DFT results

Sr2VRuO6 [P-1] / r2SCAN / maximum atom-resolved spin moment: 1.200 μB
MnNiO4Sn [Imma, no. 74] / PBE+U / maximum atom-resolved spin moment: 4.570 μB
FeMn2Si12 [P-1, no. 2] / PBE / maximum atom-resolved spin moment: 1.480 μB
CoO6Sr2Tl2 [Cmce, no. 64] / r2SCAN / maximum atom-resolved spin moment: 2.490 μB